Simulation summary

With TASK, we obtain for LiAgSO4 [#82] (remark: doubtful) a hole mass (harmonic mean over directions) of 7.160 m_e.